Calculated properties

Crystal & System & Functional & Remark & Result \\
\hline
low-density amorphous InGaZnO4 (4.75 g/cm³) & Ga atom (bonded to 4 O at 1.84 to 1.92 Å), defect-free, quenched sample 5 & r2SCAN meta-GGA & such values missed their lab check; a learned potential made the glass & ⁷¹Ga C_Q 24.7 MHz; η (EFG) 0.82 \\
amorphous InGaO_x (In/Ga = 1/2) & Ga atom (neighbours O at 1.89, 1.91, 2.04, 2.05 and 2.09 Å; nearest metal Ga at 3.02 Å; 3.66 Å from the defect) at interstitial H (charge +1; as a hydroxyl; nearest metals Ga at 2.4 Å, In at 2.5 Å, Ga at 2.6 Å, In at 2.7 Å and Ga at 2.8 Å) & r2SCAN meta-GGA & such values missed their lab check; a learned potential made the glass & ⁷¹Ga C_Q 26.1 MHz; η (EFG) 0.24 \\
amorphous indium gallium zinc oxide with an atomic ratio of In:Ga:Zn = 1:3:2 & Ga atom (bonded to 4 O; to 5 O without the defect; 3.41 Å from the defect) at interstitial H (charge -1; as a hydroxyl; nearest metals Ga at 2.4 Å, Zn at 2.5 Å, In at 3.1 Å, Ga at 3.4 Å and Zn at 3.7 Å) & LAK on r2SCAN geometries & such values missed their lab check; a learned potential made the glass; it may ionize in a larger cell; metals trap two of the electrons, and in HSE06 such forms are almost never as stable as charge +1 & ⁷¹Ga C_Q -20.1 MHz \\
amorphous Ga2O3 & Ga atom (bonded to 4 O at 1.78 to 1.88 Å), defect-free, quenched sample 3 & r2SCAN with semicore states & such values missed their lab check; a learned potential made the glass; the sign means little, as η is near 1 & ⁷¹Ga C_Q 19.1 MHz \\
amorphous InGaO_x (In/Ga = 1/5) & Ga atom (bonded to 6 O; 2.82 Å from the defect) at interstitial H (charge +1; as a hydroxyl; nearest metals Ga at 2.3 Å, Ga at 2.4 Å, Ga at 2.5 Å, Ga at 2.8 Å and Ga at 3.4 Å) & HSE06 on r2SCAN geometries & such values missed their lab check; a learned potential made the glass; includes a lasting rearrangement of the glass & ⁷¹Ga C_Q 15.3 MHz \\
amorphous indium gallium zinc oxide with an atomic ratio of In:Ga:Zn = 1:3:6 & Ga atom (bonded to 4 O at 1.83 to 1.87 Å), defect-free, quenched sample 2 & LAK on r2SCAN geometries & such values missed their lab check; a learned potential made the glass & ⁷¹Ga C_Q 14.5 MHz \\
amorphous indium gallium zinc oxide with an atomic ratio of In:Ga:Zn = 1:2:1 & Ga atom (bonded to 4 O; 2.12 Å from the defect) at an O vacancy (charge +2; the missing O was bonded to 1 In and 2 Ga; nearest metals In at 1.8 Å, Ga at 2.1 Å, Ga at 2.9 Å, Zn at 3.2 Å and Ga at 3.3 Å) & r2SCAN meta-GGA & such values missed their lab check; a learned potential made the glass & ⁷¹Ga C_Q 22.1 MHz; η (EFG) 0.30 \\
amorphous In-Ga-Zn oxide (In:Ga:Zn = 1:4:1) & Ga atom (neighbours O at 1.89, 1.91, 1.92, 1.94 and 2.20 Å; nearest metal Ga at 3.00 Å; 2.07 Å from the defect) at an O vacancy (charge +2; the missing O was bonded to 1 In and 2 Ga; nearest metals Ga at 2.1 Å, Ga at 2.3 Å, Ga at 2.5 Å, In at 2.9 Å and Ga at 2.9 Å) & r2SCAN meta-GGA & such values missed their lab check; a learned potential made the glass & ⁷¹Ga C_Q 18.5 MHz; η (EFG) 0.80 \\